DFT results

PET-OMAD-S (machine-learned potential) gives BIn2P3 [I-4m2, #119] an average volume per atom of 20 Å^3/atom.